Compound	Symmetry	Method	Result
Cr2IrPt	Pmm2	DFT (r2SCAN)	total DOS at the Fermi energy calculated with SOC 0.71 per eV per atom; cohesive energy including spin-orbit coupling 4.92 eV/atom
Mg12RhCu6	#204	DFT (r2SCAN)	lightness (L*) 91; CIELAB red-green coordinate a* 0.00; b* 2; chroma in the CIE L*a*b* colour space 2
Cd2Sb3I	#15	r²SCAN+rVV10	ΔEf -0.2 eV/atom
YMgNiPd	#216	DFT (r2SCAN)	absorption cross section per unit volume of a small sphere in water from 400 to 700 nm 37 μm²/μm³; absorption cross section per unit volume of a small sphere in water from 700 to 1350 nm 5.0 μm²/μm³